Calculations on free-standing monolayer h-BN with a ten-atom hole (two fused rings) whose 8 rim atoms each carry one H (in a periodic sheet of 94 atoms) with HSE06-D3(BJ) on r2SCAN+rVV10 geometries yield a theoretical gap between the filled and empty levels at Γ of 5.62 eV.